DFT results

When HfV2WO10 in P4 (at 2.5 GPa) is calculated with r2SCAN, the median photon energy hν for optical transitions is 5.691 eV. We ran TPSS on Ti3AuIn2 in P4/mmm and found that its average volume per atom is 18.1 Å³ per atom. When Hf4ZrN4 in I4/m is calculated with TM, the average DOS within approximately ±0.2 eV of the Fermi level is 0.412 states/eV per atom. When LiS in P63/mmc (+1.5% biaxial strain in the (0001) plane) is calculated with MN15, the calculated E_g (direct) is 4.549 eV. When Au5Bi in P2/m is calculated with LDA (VWN), the average DOS within approximately ±0.2 eV of the Fermi level is 0.311 states/eV per atom. When Cd3S2Te in Cm (+4.5% biaxial strain in the (001) plane) is calculated with PBEsol, the hole effective mass (harmonic mean over directions) is 0.464 m_0 and the average in-plane stress (tensile positive) is 3.610 GPa. We ran PET-OMAD-S (machine-learned potential) on Au3Sc3S3Te2Se in Cm and found that its modulus of rigidity (Hill average) is 20.83 GPa, its Hill-averaged Young's modulus is 54.82 GPa, its ν (Hill average) is 0.316, its polycrystalline longitudinal elastic wave velocity v_l is 3.313 km/s, its polycrystalline shear wave velocity is 1.720 km/s and its Debye temperature from elastic constants is 202.4 K. When Cu2InNiF8 in Cmmm is calculated with HSE06 (remark: doubtful: the cells may be in different spin or electronic states, so their differences needn't come from the stated change), the total magnetic moment per atom is 0.25 μB per atom. We ran PBEsol+DMFT on NiGeO3 in Cmcm and found that its largest lasting magnetic moment of any d shell in the paramagnetic regime is 1.911 μ_B and its maximum short-time (τ = 0) d-shell moment is 1.936 μ_B. When Sn2SSe in Pmc21 is calculated with LDA, the average volume per atom is 24.0 Å³ per atom. When ScBiO2 in R-3m (keeping the LuBiO2 lattice) is calculated with SCAN, the calculated energy band gap is 0.00 eV. We ran r2SCAN+D3(BJ) on Ba2Ir2Al7Tl in P2/m (remark: doubtful: it includes the strain energy of another functional's geometry) and found that its formation enthalpy is -0.44 eV/atom. When MnFe2Ni8 in C2/m (uniaxial [100] strain of +3.6%) is calculated with PBEsol, the longest Fe bond length in the first coordination shell is 2.576 Å and the avg. transverse strain ε_T is -1.106 %. When As2O2Te in I4/mmm is calculated with HSE06 (remark: without LO-TO splitting), the highest Γ-point phonon frequency is 401 cm^-1. We ran r2SCAN on Cr4N3 in I4/mmm and found that its calculated density is 5.955 g/cm3, its mean NN distance is 2.047 Å, its a-axis lattice constant is 4.129 Å, its c is 8.177 Å and its mean first-shell distance ⟨R⟩ for the Cr site is 2.059 Å. We ran r2SCAN on CdAlSbTe in R3m and found that its C33 is 92.75 GPa, its C44 is 19.51 GPa, its ν (Hill average) is 0.296, its polycrystalline longitudinal elastic wave velocity v_l is 3.923 km/s, its polycrystalline shear wave velocity is 2.111 km/s and its Debye temperature from elastic constants is 220.9 K. We ran r2SCAN on Rb2K2SnBi2 in R-3m and found that its calculated density is 3.679 g/cm3, its mean NN distance is 3.387 Å, its a-axis lattice constant is 6.266 Å, its c is 31.29 Å and its average distance from the Sn site to its 2 nearest neighbors is 2.891 Å. We ran PBEsol on Co7Pt in Fm-3m and found that its average volume per atom is 11.2 Å³ per atom. When BaCaPb in P4/nmm is calculated with rVV10, the formation enthalpy is -0.57 eV/atom. We ran SevenNet-0 (machine-learned potential) on Ba3SrGe2O6 in P-3m1 and found that its C11 is 75.29 GPa, its C12 is 70.66 GPa, its C13 is 31.72 GPa, its C33 is 82.20 GPa and its C44 is 9.40 GPa. When SrTiH4 in R-3m (at 8 GPa) is calculated with HSE06, the average volume per atom is 9.6 Å³ per atom. We ran PBEsol on CsCuBr2 in P4/nmm (remark: doubtful: the result may have an error that comes from the set-up or the analysis) and found that its conduction-band effective mass is 0.31 m_0. When Y4BSeS2 in Imma (Imma order with 62% unlike pairs) is calculated with N12, the calculated energy band gap is 0.00 eV. We ran revTPSS on Ti3Pt2NiSi3 in Cc (remark: doubtful: it includes the strain energy of another functional's geometry) and found that its total-energy difference E − E(ordered Imm2) is 0.266 meV atom⁻¹. We ran WC on Li4HF3 in Pm-3m (+1.5% uniaxial strain along [111], other dimensions held) and found that its hole effective mass (harmonic mean over directions) is 2.101 m_0, its E(ε) − E(0) is 0.833 meV atom⁻¹ and its σ (uniaxial, tension positive) is 2.080 GPa. When CuAlTe2 in I-42d (-1.5% uniaxial strain along [001]) is calculated with PBEsol, the hole effective mass (harmonic mean over directions) is 0.237 m_0, the E(ε) − E(0) is 0.844 meV atom⁻¹ and the σ (uniaxial, tension positive) is -0.645 GPa. We ran vdW-DF-cx on Cd5S2SeTe2 in I4mm (at a pressure of 2 GPa) and found that its average volume per atom is 23.3 Å³ per atom. When ordered ZnS0.25Se0.75 in Amm2 is calculated with SG4, the hole effective mass (harmonic mean over directions) is 0.249 m_0. We ran PBEsol on GaIn3AlN5 in Imm2 and found that its calculated energy band gap is 0.32 eV. When AlBN2 in Pmm2 (at a pressure of 6 GPa) is calculated with rev-vdW-DF2, the average volume per atom is 9.6 Å³ per atom. When Sr3In3Ge2TaO14 in P321 is calculated with PBEsol, the bulk modulus K is 93 GPa. When L10 NiFe (uniaxial ε_[110] = +2.25%, ε_⊥ = 0) is calculated with PBEsol (remark: without LO-TO splitting), the highest Γ-point phonon frequency is 291 cm^-1.